Calculated properties

(001) SbTeSe surface (C2/m), terminated by Sb over Se by r²SCAN+rVV10 => work function 3.97 eV
(100) GaSi<sub>23</sub> surface (Pm-3n), terminated by Ga (out of GaSi<sub>6</sub>) over 2 Si by r²SCAN => work function 4.62 eV
(010) Cr<sub>2</sub>MnAg<sub>2</sub>Se<sub>6</sub> surface (C2/m), terminated by CrSe<sub>2</sub> over Ag by r²SCAN => work function 5.17 eV
(100) Rh<sub>2</sub>LaCaN<sub>2</sub> surface (P-4m2), terminated by Rh<sub>2</sub>N over CaLaN by r²SCAN => work function 4.64 eV
(010) Cr6DyGe6 surface (Amm2), top layer DyCr2Ge2, then 2 Ge by r²SCAN => work function 3.94 eV
ZrCuGeAs (P4/nmm), (100) surface, ending in ZrCuGeAs over ZrCuGeAs by r²SCAN => work function 4.49 eV
CaIn (I4/mmm), (101) surface, ending in Ca over Ca and 2 In by r²SCAN => work function 3.18 eV
(11-23) Zr<sub>3</sub>O surface (R-3c), terminated by a half-occupied layer of O over 3 Zr by r²SCAN => work function 3.68 eV